Simulation summary

Al3YN4 (space group Cm), substitutional B on the N site, an ordered alloy, on the 2a site with 2 Al + 2 Y neighbours at a mean 1.99 Å / r²SCAN / minimum B–N interatomic distance in charge state +1: 1.37 angstrom / boron displacement from the lattice site in the +1 charge state: 2.33 angstrom / minimum B–N interatomic distance in charge state 0: 1.41 angstrom / boron displacement from the lattice site in the 0 charge state: 2.83 angstrom / minimum B–N interatomic distance in charge state -1: 1.49 angstrom / boron displacement from the lattice site in the -1 charge state: 2.89 angstrom
tetragonal (P42/nmc) ZrO2, clamped to the polar phase's (001) plane at +1% biaxial strain, in its own lowest orientation / r²SCAN+rVV10 (remark: not checked against measurements) / smallest pseudocubic lattice constant: 5.057 angstrom / intermediate pseudocubic lattice parameter: 5.111 angstrom / pseudocubic long-axis length: 5.323 angstrom
a-SiCN:H with 39 at.% H (modeled as Si36N22C28H54), reaction Si-C + H2 → Si-H + H-C of one molecule with one Si-C bond, at one 1.95 Å bond picked for a low transition state, with the attacked Si bonded to 2 N and 2 C, and the leaving C to 1 H and 3 Si at angles of 85°, 108° and 122° to the bond / PBE0-D3(BJ) on r²SCAN+rVV10 geometries (remark: not checked against measurements; the glass is a bond-switching model) / reactant complex energy with respect to the isolated molecule and the empty glass: -0.16 eV
amorphous oxide with a metal composition of In:Ga:Zn = 1:1:4, O atom (bonded to 2 Ga and 1 Zn at 1.84 to 2.02 Å), defect-free, quenched sample 4 / LAK on r²SCAN geometries (remark: such values missed their lab check; a learned potential made the glass) / NQCC C_Q for ¹⁷O: 3.45 MHz